DFT results

A 2D sheet of 3R-NbS₂ (R3m, rhombohedral) (1 layer thick) was studied in PBE+D3(BJ), where its energy of cleavage equals 0.55 J/m².